Calculated properties

| Crystal | Space group | System | Functional | Remark | Result |
|---|---|---|---|---|---|
| hexagonal Eu2O3 | - | - | DFT (PBE) | - | density of states within about 0.2 eV of the Fermi level 1.531 states/eV per atom; spin polarisation near the Fermi level 100 %; largest spin moment on one atom 6.102 μB |
| PtMoSe3Te | P3m1 | - | PBE+D3(BJ) | - | density of states within about 0.2 eV of the Fermi level 0.435 states/eV per atom |
| AlNbAs2Cl2 | P2/m | - | PBE+D3(BJ) | doubtful | density of states within about 0.2 eV of the Fermi level 0.480 states/eV per atom |
| Mo3CrN4 | P-3m1, No. 164 | - | PBE+rVV10L | - | density of states within about 0.2 eV of the Fermi level 0.569 states/eV per atom |
| WC-type NbN | P-6m2, No. 187 | uniaxially strained by +1% along [0001] | WC | - | density of states within about 0.2 eV of the Fermi level 0.112 states/eV per atom |
| Ba2Ru2N3F3 | Fmm2, No. 42 | uniaxially strained by +1.6% along [100] | DFT-LDA | - | density of states within about 0.2 eV of the Fermi level 0.201 states/eV per atom |
| LuWAs3 | R-3c, No. 167 | - | DFT (PBEsol) | - | density of states within about 0.2 eV of the Fermi level 0.624 states/eV per atom |
| PdNiAuAg | Cm, No. 8 | - | DFT (PBE) | - | density of states within about 0.2 eV of the Fermi level 1.000 states/eV per atom; mean Fermi velocity 2.731 10⁵ m/s; spin polarisation near the Fermi level -60.46 %; largest spin moment on one atom 0.481 μB |